Compound & System & Functional & Remark & q$_{ads}$ (Bader, net) [e] & VL shift upon adsorption [eV] \\
\hline
RuCp2 adsorbed on fluorinated wurtzite ZnO(0001), with 5.6 bridging F per nm² & coverage 0.92 per nm², intact & r²SCAN+rVV10 & the slab has an unscreened polarization field; a bond of the surface opens & 0.13 & -1.22 \\